Calculated properties

RPBE//r²SCAN+rVV10 predicts that the reaction Si-H* + SiMe3(OEt) → Si-SiMe3* + EtOH (ligand exchange on a hydrogen-ended surface) on Si(100)-(2×1), with one H on each dimer atom (1.18 nm² cell) (remark: not checked against measurements) has an adsorption energy before reaction (negative if bound) of 0.30 eV, a reaction energy (from the separated reactants to the separated products) of 0.91 eV, a reaction energy (from the separated reactants to the adsorbed products, before desorption) of 1.26 eV and a desorption energy of the gaseous product of -0.35 eV.
r²SCAN+rVV10 gives the etch step (*O)3Si(SH) + HCl(g) → (*O)2SiCl(SH) + *OH (HCl breaking the Si-O back bond) on α-cristobalite SiO2(101) surface with 4.9 single silanols/nm² (simulation cell of 1.63 nm²) (remark: not checked against measurements) an adsorption energy before reaction (negative if bound) of -0.41 eV, a reaction energy (from the separated reactants to the product) of 0.92 eV and a reaction energy (from the separated reactants to the product, at the best site found) of 0.06 eV.
r²SCAN+rVV10 predicts that the etch step (*Si)2(*SiH)GeH + Cl2(g) → (*Si)(*SiH)GeHCl + *SiCl (Cl2 breaking the Ge-Si back bond) on Si0.5Ge0.5(100)-(2×1) surface, each dimer atom capped by one H (initial bond lengths at one Ge site: Ge–H 1.54 Å, Ge–Si 2.40, 2.41, 2.44 Å, cell area 1.22 nm²) (remark: not checked against measurements; one random arrangement of the alloy) has an adsorption energy before reaction (negative if bound) of -0.30 eV and a reaction energy (from the separated reactants to the product, at the best site found) of -1.98 eV.
RPBE//r²SCAN+rVV10 gives the reaction AsH2C(CH3)3(g) → AsHC(CH3)3* + H* (dissociative adsorption) at the two atoms of one dimer (bare Ge and bare Ge) on clean Ge(001)-(2×1) surface (A = 2.56 nm² per surface cell) (remark: not checked against measurements) an adsorption energy before reaction (negative if bound) of -0.27 eV and a reaction energy (from the separated reactants to the product) of -0.65 eV.